monoclinic Ta2Mo3S10 (Cm, No. 8) by r2SCAN+SOC => density of states within about 0.4 eV of the Fermi level 0.320 states/eV per atom